formula & case & method & remark & result \\
\hline
reaction Mo(C6H6)* + O* → Mo(cyclo[CCHCHCHCHCH])* + OH* on Mo(111) & - & rev-vdW-DF2 & this method missed its lab check & activation barrier with respect to the separately adsorbed reactants 1.30 eV \\
gas-phase dissociative electron attachment e⁻ + SnH2Me → SnH2⁻ + CH3 & - & B2GP-PLYP-D3(BJ)//ωB97X-D3(BJ) & not checked against measurements & thermochemical threshold E$_{th}$(0 K) 0.55 eV \\
Ni(cyclo[CCHCHCHCH])(NO) adsorbed on Ni/Si-terminated NiSi(111) & - & rev-vdW-DF2 & some starts fell apart, so it may be short-lived & q$_{Bader}$(ads) -2.67 e; adsorption-induced work function change at a coverage of one adsorbate per 1.16 nm² -0.50 eV; highest harmonic vibrational frequency of the adsorbate 3153 1/cm \\
bare monoclinic WO3(001) & ordered monolayer of the thiol C11H24OS (R-SH → RS* + H*, R = 11-hydroxyundecyl, H* on a surface anion) & rev-vdW-DF2 & this kind of calculation missed its lab check; at one density or more, protons moved, so the layer isn't quite the equation's product & grafting density that minimizes the energy per molecule (candidates 1.84 and 3.69) 3.69 molecules/nm² \\